At the transition-state theory on r2SCAN+rVV10 level, HfI4 adsorbed on a full inhibitor layer of acetic acid (bound by AcOH + OH* → C2H3O2* + H2O; 3.4 per nm²), less one molecule per cell, on amorphous SiO2 surface bearing 4.1 OH groups per nm² (in-plane cell area 1.45 nm², pressure of the gas 10 Pa) (remark: not checked against measurements; one patch of a glass that a learned potential made; the slab has a lower form; with estimated vibrations) shows a log10 of the equilibrium fractional coverage by the intact molecule at 250 °C, ignoring reactions of -0.6.